Calculated properties

compound	symmetry	case	theory	remark	result
Ir(111) surface with a 1/4 ML (2×2) oxygen overlayer in fcc hollow sites	-	Cl atom (bonded to In) of intact adsorbed InCl3, 0.98 nm⁻² coverage	r²SCAN on r²SCAN+rVV10 geometries	partly dissociated, with a bond stretched by over 18%	Bader charge of Cl (ground state) -0.52 e; Bader charge of Cl (with the core hole, counting its charge) 0.07 e; adsorbate's gain of Bader electrons with the core hole (which overstates the charge transfer) 0.70
bare GaAs(110)	-	Cl atom (bonded to B; Cl-B 1.80 Å) of intact adsorbed BCl3, coverage 0.74 per nm²	r²SCAN on r²SCAN+rVV10 geometries	-	Bader charge of Cl (ground state) -0.70 e; Bader charge of Cl (with the core hole, counting its charge) 0.03 e; adsorbate's gain of Bader electrons with the core hole (which overstates the charge transfer) 0.36
one additional Cl atom incorporated in an amorphous W₆₄B₂₀N₁₆ matrix	-	in one cell, at the most stable site, with nearby atoms W 2.40, W 2.47, W 2.48, N 2.72, W 2.77 Å away	DFT (r2SCAN)	a most stable site has a host atom moved to another place, and a lower one may have been missed; a learned potential made the glass	Bader charge of Cl -0.64 e; rough partial volume of Cl 17.9 Å³; largest displacement of a host atom (one of N) 2.38 Å
AlN(10-10), with one NH2 on each top Al and one H on each top N	-	Cl atom (bonded to Al; accepting 3 H bonds from N; one of 2 alike) of intact adsorbed AlCl3, coverage 1.08 per nm²	r²SCAN on r²SCAN+rVV10 geometries	-	Bader charge of Cl (ground state) -0.81 e; Bader charge of Cl (with the core hole, counting its charge) -0.02 e; adsorbate's gain of Bader electrons with the core hole (which overstates the charge transfer) 0.16; range of the initial-state Cl 2p3/2 shifts over the like atoms (highest less lowest) 0.17 eV
B2 Nb1	P6/mmm, #191	Cl bound to the B vacancy, nearest neighbors of Cl: 1 B	DFT (r2SCAN)	the real crystal is probably full of vacancies, unlike this ideal one	Bader charge of Cl -1.01 e; Bader volume of Cl 13.6 Å³
bare TiN(100) surface	-	Cl atom (bonded to Si, and to Ti of the surface; Cl-Si 2.35 Å, Cl-surface Ti 2.52 Å; one of 2 alike) of intact adsorbed SiMeCl3, 0.86 nm⁻² coverage	r²SCAN on r²SCAN+rVV10 geometries	at best metastable, as a reacted form is lower	Bader charge of Cl (ground state) -0.74 e; Bader charge of Cl (with the core hole, counting its charge) -0.06 e; adsorbate's gain of Bader electrons with the core hole (which overstates the charge transfer) 0.44
Si₀.₅Ge₀.₅(100)-(2×1) slab whose dimer atoms each carry one Cl	-	Cl atom (bonded to Si of the surface; Cl-surface Si 2.06 Å) of reacted Cl2 (split into 2 × Cl (on Si)), 0.82 nm⁻² coverage	r²SCAN on r²SCAN+rVV10 geometries	one random arrangement of the alloy; other products may be lower	Bader charge of Cl (ground state) -0.72 e; Bader charge of Cl (with the core hole, counting its charge) -0.02 e; adsorbate's gain of Bader electrons with the core hole (which overstates the charge transfer) 0.32
pristine CoSi₂(111) terminated by a complete Si–Co–Si triple layer	-	Cl atom (bonded to Mo, and to Si of the surface; one of 2 alike) of intact adsorbed MoCl5, 0.91 nm⁻² coverage	r²SCAN on r²SCAN+rVV10 geometries	at best metastable, as a reacted form is lower	Bader charge of Cl (ground state) -0.65 e; Bader charge of Cl (with the core hole, counting its charge) -0.07 e; adsorbate's gain of Bader electrons with the core hole (which overstates the charge transfer) 0.57; range of the initial-state Cl 2p3/2 shifts over the like atoms (highest less lowest) 0.09 eV